Calculated properties

Task: estimate the DFT (PBEsol) result for an ordered alloy with Ge on 1 of 16 W sites in W (space group Im-3m) (neutral W15Ge cell of symmetry Pm-3m, in tension along [100], other stresses relaxed).
Answer: true tensile stress (at 15% tensile strain) 23.4 GPa and true tensile stress (at 17.5% tensile strain) 21.3 GPa

Task: estimate the RPBE result for an ordered alloy with Ag substituting for 1 of 16 Ru atoms in ruthenium metal (space group No. 194) (neutral Ru15Ag cell of symmetry P-6m2, in tension along [0001], other stresses relaxed).
Answer: true tensile stress (at 1% tensile strain) 4.44 GPa, true tensile stress (at 2.5% tensile strain) 10.5 GPa, true tensile stress (at 5% tensile strain) 19.2 GPa, true tensile stress (at 7.5% tensile strain) 25.1 GPa, true tensile stress (at 10% tensile strain) 27.5 GPa and true tensile stress (at 12.5% tensile strain) 28.3 GPa